DFT results

Q: What does DD-PBE0 on HSE06 geometries give for As on Ga's site next to Sn on Ga's site in zinc-blende GaAs (space group F-43m) (charge 0, spin 1/2, about Cs symmetry, nucleus: As with 4 Ga at 2.44 to 2.45 Å, 5.56 Å from the atom with the most spin) (remark: the isotropic part lacks core polarization)?
A: The A_iso(⁷⁵As) is 51.6 MHz and the b(⁷⁵As) (anisotropic hf term, A∥ = a + 2b) is 4.19 MHz.